{"compound": "In₂AlP₂Sb", "space_group": "Imm2", "system": "neutral missing In atom (next to 4 P), periodic cell with 30 atoms", "method": "PBEsol", "mean outward displacement of first-shell atoms from the defect site [Å]": -0.270, "max. displacement of host atoms [Å]": 0.351}